TiSn2S6 [R-3], sheet, 2 layers
functional: HSE06+D3
remark: doubtful: the cells may differ in a second way, such as a distortion that only some of them made, so their differences needn't come from the stated change
ionization potential: 7.40 eV

AlGa3N4(11-20) slab [R3m], film thickness 4.7 Å
functional: r²SCAN
ionization potential: 5.60 eV

Zn3S2Se(10-10) slab [P31m], film thickness 5.8 Å
functional: r²SCAN+SOC
ionization potential: 6.37 eV

PdKCsH2(110) slab [I4mm], film thickness 12.0 Å
functional: TPSS
ionization potential: 2.84 eV